Simulation summary

| Compound | Space group | System | Theory | Remark | In nearest-neighbour distance at the dislocation core (q = 0) [Å] | Loewdin partial charge of the indium atom at the dislocation core, for overall defect charge 0 [e] | Core-centre distance of the minimum-energy site, charge 0 [Å] | Excess Voronoi volume of its most stable site in the clean dislocation core, for charge state 0 [%] |
|---|---|---|---|---|---|---|---|---|
| GaP | F-43m | In on Ga's site at the P core of the Lomer edge dislocation, Burgers vector 1/2⟨110⟩, line along ⟨110⟩, glide plane (001), core structure: 5/7 ring, one defect per 15.4 Å of line | r²SCAN | the crystal between the cell's cores is strongly sheared | 2.56 | 0.33 | 3.4 | 18.0 |